{"compound": "freestanding rutile-type TiO2 (P42/mnm) nanosheet with (110) faces and a thickness of 6 cation layers", "system": "unpassivated slab, 2×1 in-plane supercell, 2 Ga in place of Ti and 1 missing O per 38 Å², dopants in the second cation plane", "method": "one-shot HSE06 on r2SCAN+rVV10 orbitals and geometries", "remark": "not checked against measurements; one-shot gaps come out too wide in this compound; the k-mesh can miss a band edge", "E_vac − E_CBM at the surface near the dopants [eV]": 4.84, "far-side electron affinity [eV]": 4.44, "theoretical electronic band gap (counting any surface states) [eV]": 3.90}
{"compound": "free-standing (110) slab of polar orthorhombic (Pca21) HfO2 with 8 cation layers", "system": "polar axis [001], 1 added O (peroxo) per side per 36 Å² cell", "method": "r2SCAN+rVV10", "remark": "not checked against measurements; the k-mesh can miss a band edge", "bulk-referenced electron affinity (average of the two surfaces) [eV]": 2.42}
{"compound": "free-standing (010) slab of polar orthorhombic (Pca21) Hf0.5Zr0.5O2 with 6 cation layers", "system": "(1×2) surface cell, no adsorbates, polar axis along [001], Hf and Zr on alternating planes", "method": "one-shot HSE06 on r2SCAN+rVV10 orbitals and geometries", "remark": "not checked against measurements; it may have no barrier to the lower form; only metastable; the k-mesh can miss a band edge", "electron affinity from the bulk band edge for the surface with the higher vacuum level [eV]": 3.45, "electron affinity from the bulk CBM at the surface with the lower vacuum level [eV]": 2.65}
{"compound": "freestanding rutile-type TiO2 (P42/mnm) nanosheet with (001) faces and a thickness of 10 cation layers", "system": "peroxo groups on both faces, from 3 extra O on each per 84 Å², 2×2 cell", "method": "r2SCAN+rVV10", "remark": "not checked against measurements; the k-mesh can miss a band edge", "bulk-referenced electron affinity (average of the two surfaces) [eV]": 4.85}
{"compound": "unsupported 5-cation-layer slab model of the (111) surface of cubic fluorite CeO2 (Fm-3m)", "system": "pristine surfaces, 2D lattice optimized, areas of the initial as-cut cell", "method": "one-shot HSE06 on r2SCAN+rVV10 orbitals and geometries", "remark": "not checked against measurements; one-shot gaps come out too wide in this compound; the k-mesh can miss a band edge", "mean electron affinity of the two faces [eV]": 2.82, "theoretical electronic band gap (counting any surface states) [eV]": 4.50}
{"compound": "a free-standing (110) film of 6 cation layers cut from rutile (P42/mnm) TiO2", "system": "2×1 cell, bare, doped with 2 In for Ti and 1 O vacancy per 38 Å² cell, dopants in the middle layers", "method": "one-shot HSE06 on r2SCAN+rVV10 orbitals and geometries", "remark": "not checked against measurements; one-shot gaps come out too wide in this compound; the k-mesh can miss a band edge", "electron affinity (E_vac − EC), higher-E_vac face [eV]": 4.62, "electron affinity χ at the face with the lower vacuum level [eV]": 4.38, "theoretical electronic band gap (counting any surface states) [eV]": 3.78}
{"compound": "a free-standing (-111) film of 5 cation layers cut from monoclinic (P21/c) ZrO2", "system": "with 4 × (O replaced by NH) on each face per 44 Å² cell", "method": "r2SCAN+rVV10", "remark": "not checked against measurements; sensitive to the arrangement of H; the k-mesh can miss a band edge", "bulk-referenced electron affinity (average of the two surfaces) [eV]": 0.89}
{"compound": "free-standing (101) slab of tetragonal (P42/nmc) Hf0.5Zr0.5O2 with 6 cation layers", "system": "indexed on a 3.6 × 3.6 × 5.2 Å cell, Hf and Zr in alternate planes, bare, doped with 1 Si for Hf per 45 Å² cell, dopants in the outermost cation layer", "method": "r2SCAN+rVV10", "remark": "not checked against measurements; the doped film is only metastable; the k-mesh can miss a band edge", "E_vac − E_CBM at the surface near the dopants [eV]": 3.13}
{"compound": "a free-standing (110) film of 6 cation layers cut from rutile (P42/mnm) TiO2", "system": "2×1 cell, bare, doped with 1 Zn for Ti and 1 O vacancy per 38 Å² cell, dopants in the middle layers", "method": "one-shot HSE06 on r2SCAN+rVV10 orbitals and geometries", "remark": "not checked against measurements; one-shot gaps come out too wide in this compound; the k-mesh can miss a band edge", "electron affinity (E_vac − EC), higher-E_vac face [eV]": 4.67, "electron affinity χ at the face with the lower vacuum level [eV]": 4.37, "theoretical electronic band gap (counting any surface states) [eV]": 3.77}
{"compound": "freestanding rutile-type TiO2 (P42/mnm) nanosheet with (110) faces and a thickness of 6 cation layers", "system": "2×1 lateral cell (38 Å²), no adsorbates, 1 substitutional Ge at Ti sites, dopants in the subsurface cation layer", "method": "one-shot HSE06 on r2SCAN+rVV10 orbitals and geometries", "remark": "not checked against measurements; one-shot gaps come out too wide in this compound; the k-mesh can miss a band edge", "E_vac − E_CBM at the surface near the dopants [eV]": 4.59, "far-side electron affinity [eV]": 4.62, "theoretical electronic band gap (counting any surface states) [eV]": 3.70}
{"compound": "freestanding Ga2O3 membrane with (010) faces and 7 cation layers, taken from the β polymorph (C2/m)", "system": "indexing cell: 12.2 × 3.0 × 5.8 Å, adsorbates: none", "method": "r2SCAN+rVV10", "remark": "not checked against measurements; the k-mesh can miss a band edge", "bulk-referenced electron affinity (average of the two surfaces) [eV]": 5.53}